First-principles data

compound	symmetry	theory	mean electron mass [m_e]
RbKP<sub>3</sub>	No. 69	DFT-r2SCAN	0.72
SrSnS<sub>2</sub>	No. 6	r²SCAN+rVV10	0.23